Simulation summary

compound, case, method, remark, thickness-mode electromechanical coupling coefficient kt² [%]
wurtzite Al0.67Sc0.33N with La on 16.7% of the cation sites, "(0001) film at +1% biaxial strain, one quasi-random Al24Sc16La8N48 cell", r²SCAN+rVV10, this method missed its lab check, 15.4
wurtzite AlN with Lu on 33.3% of the cation sites, "(0001) film at -2% biaxial strain, one quasi-random Al32Lu16N48 cell", DFT-LDA, the same calculation in r2SCAN+rVV10 missed its lab check, 9.9
wurtzite AlN with Mg on 16.7% of the cation sites and Ta on 8.33% of the cation sites, "(0001) film at -2% biaxial strain, one quasi-random Al36Mg8Ta4N48 cell", r²SCAN+rVV10, this method missed its lab check, 5.8
wurtzite AlN with Li on 8.33% of the cation sites and Ta on 8.33% of the cation sites, "stress-free, one quasi-random Al40Li4Ta4N48 cell", r²SCAN, the same calculation in r2SCAN+rVV10 missed its lab check, 12.8
wurtzite AlN co-doped with Mg (16.7% of cation sites) and Hf (16.7% of cation sites), "(0001) film at +2% biaxial strain, one quasi-random Al32Mg8Hf8N48 cell", r²SCAN, the same calculation in r2SCAN+rVV10 missed its lab check, 29.5
Y-doped wurtzite GaN with Y on 4.17% of cation sites, "stress-free, one quasi-random Ga46Y2N48 cell", DFT-LDA, not checked against measurements, 2.4
wurtzite AlN with Ga on 12.5% of the cation sites and Lu on 12.5% of the cation sites, "stress-free, one quasi-random Al36Ga6Lu6N48 cell", HSE, the same calculation in r2SCAN+rVV10 missed its lab check, 8.6
wurtzite AlN co-doped with Zn (16.7% of cation sites) and Hf (16.7% of cation sites), "(0001) film at +3% biaxial strain, one quasi-random Al32Zn8Hf8N48 cell", GGA-PBEsol, the same calculation in r2SCAN+rVV10 missed its lab check, 29.0
"wurtzite GaN with 50% Sc on the cation sublattice, the Sc atoms filling neighboring basal planes in turn", "stress-free, Ga24Sc24N48 cell", DFT-LDA, not checked against measurements, 5.7
La-doped wurtzite Al₀.₇₅Sc₀.₂₅N with La on 8.33% of cation sites, "(0001) film at +2% biaxial strain, one quasi-random Al32Sc12La4N48 cell", GGA-PBEsol, the same calculation in r2SCAN+rVV10 missed its lab check, 25.0
wurtzite GaN co-doped with Zn (12.5% of cation sites) and Hf (12.5% of cation sites), "stress-free, one quasi-random Ga36Zn6Hf6N48 cell", HSE, not checked against measurements, 5.7
"yttrium-doped wurtzite AlN, 8.33% of cation sites, column-ordered along the c direction", "stress-free, Al44Y4N48 cell", r²SCAN, the same calculation in r2SCAN+rVV10 missed its lab check, 6.6
wurtzite GaN with B on 8.33% of the cation sites, "(0001) film at -2% biaxial strain, one quasi-random Ga44B4N48 cell", r²SCAN, not checked against measurements, 0.0
wurtzite-type ZnO containing 2.08 at.% substitutional selenium on an anion basis, "stress-free, Zn48O47Se cell", DFT-LDA, not checked against measurements, 7.3
Si-doped wurtzite Al₀.₇₅Sc₀.₂₅N with Si on 6.25% of cation sites and charge-compensating vacancies on 2.08% of cation sites, "(0001) film at -2% biaxial strain, one quasi-random Al32Sc12Si3N48 cell", GGA-PBEsol, the same calculation in r2SCAN+rVV10 missed its lab check, 9.6
La-doped wurtzite GaN with La on 33.3% of cation sites, "(0001) film at 0% biaxial strain, one quasi-random Ga32La16N48 cell", r²SCAN+rVV10, not checked against measurements, 2.9
wurtzite GaN co-doped with Mg (8.33% of cation sites) and Hf (8.33% of cation sites), "stress-free, one quasi-random Ga40Mg4Hf4N48 cell", GGA-PBEsol, not checked against measurements, 4.2
wurtzite GaN co-doped with Ca (8.33% of cation sites) and Zr (8.33% of cation sites), "(0001) film at -2% biaxial strain, one quasi-random Ga40Ca4Zr4N48 cell", r²SCAN+rVV10, not checked against measurements, 1.5
wurtzite Al₀.₆₇Sc₀.₃₃N with Be on 4.17% of the cation sites and O on 4.17% of the anion sites, "stress-free, one quasi-random Al30Sc16Be2N46O2 cell", HSE, the same calculation in r2SCAN+rVV10 missed its lab check, 22.3
wurtzite AlN with Mg on 8.33% of the cation sites and Si on 8.33% of the cation sites, "(0001) film at -3% biaxial strain, one quasi-random Al40Mg4Si4N48 cell", r²SCAN+rVV10, this method missed its lab check, 2.7
wurtzite GaN co-doped with Mg (16.7% of cation sites) and Ti (16.7% of cation sites), "stress-free, one quasi-random Ga32Mg8Ti8N48 cell", DFT-LDA, not checked against measurements, 4.3
Zr-doped wurtzite Al₀.₇₅Sc₀.₂₅N with Zr on 6.25% of cation sites and charge-compensating vacancies on 2.08% of cation sites, "stress-free, one quasi-random Al32Sc12Zr3N48 cell", DFT-LDA, the same calculation in r2SCAN+rVV10 missed its lab check, 24.1
wurtzite GaN co-doped with Mg (8.33% of cation sites) and Ta (4.17% of cation sites), "stress-free, one quasi-random Ga42Mg4Ta2N48 cell", DFT-LDA, not checked against measurements, 2.6
"wurtzite AlN with 16.7% Y on the cation sublattice, the Y atoms filling neighboring basal planes in turn", "stress-free, Al40Y8N48 cell", r²SCAN, the same calculation in r2SCAN+rVV10 missed its lab check, 5.5
In-doped wurtzite AlN with In on 16.7% of cation sites, "(0001) film at +1% biaxial strain, one quasi-random Al40In8N48 cell", GGA-PBEsol, the same calculation in r2SCAN+rVV10 missed its lab check, 7.8
wurtzite GaN with Ca on 8.33% of the cation sites and Si on 8.33% of the cation sites, "stress-free, one quasi-random Ga40Ca4Si4N48 cell", HSE, not checked against measurements, 1.8
wurtzite AlN co-doped with Mg (16.7% of cation sites) and Ti (16.7% of cation sites), "(0001) film at +2% biaxial strain, one quasi-random Al32Mg8Ti8N48 cell", r²SCAN+rVV10, this method missed its lab check, 24.0
wurtzite GaN co-doped with Ca (12.5% of cation sites) and Ti (12.5% of cation sites), "stress-free, one quasi-random Ga36Ca6Ti6N48 cell", r²SCAN+rVV10, not checked against measurements, 4.1
Hf-doped wurtzite Al₀.₇₅Sc₀.₂₅N with Hf on 6.25% of cation sites and charge-compensating vacancies on 2.08% of cation sites, "(0001) film at +1% biaxial strain, one quasi-random Al32Sc12Hf3N48 cell", r²SCAN, the same calculation in r2SCAN+rVV10 missed its lab check, 23.0
wurtzite AlN with La on 25% of the cation sites, "stress-free, one quasi-random Al36La12N48 cell", r²SCAN+rVV10, this method missed its lab check, 3.2
wurtzite Ga0.75Sc0.25N with La on 2.08% of the cation sites, "stress-free, one quasi-random Ga35Sc12LaN48 cell", r²SCAN, not checked against measurements, 6.8
wurtzite AlN co-doped with Mg (25% of cation sites) and V (12.5% of cation sites), "stress-free, one quasi-random Al30Mg12V6N48 cell", DFT-LDA, "the same calculation in r2SCAN+rVV10 missed its lab check; the gap is narrow, which makes responses unsure", 11.9